Computed values

## COOH on Ru(0001) + 1.9 chd/nm² precoverage, 1.59 nm² cell, chd: 1,3-cyclohexadiene
RPBE//rev-vdW-DF2 results
remark: the same calculation in rev-vdW-DF2 missed its lab check on clean surfaces; the clean surface's cell may differ in width
E_ads − E_ads(clean surface), positive if weaker: 0.17 eV

## NH₂ on Ir(211) with 1.6 preadsorbed MeCp ligands per nm², surface cell area 1.82 nm²
r²SCAN+rVV10//rev-vdW-DF2 results
remark: the same calculation in rev-vdW-DF2 missed its lab check on clean surfaces; the clean surface's cell may differ in width
E_ads − E_ads(clean surface), positive if weaker: 0.19 eV

## HCHO on Rh(111) with 1.9 preadsorbed MeCp ligands per nm², surface cell area 1.57 nm²
optB88-vdW//rev-vdW-DF2 results
remark: the same calculation in rev-vdW-DF2 missed its lab check on clean surfaces; the clean surface's cell may differ in width
E_ads − E_ads(clean surface), positive if weaker: 0.01 eV

## SiH(CH3)3 adsorbed on Mo(110) precovered with 4.5 N(CH3)2 per nm², 1.12 nm² cell
RPBE//rev-vdW-DF2 results
remark: the same calculation in rev-vdW-DF2 missed its lab check on clean surfaces; an adsorbed state may be short-lived; it may split as it lands
E_ads − E_ads(clean surface), positive if weaker: -0.23 eV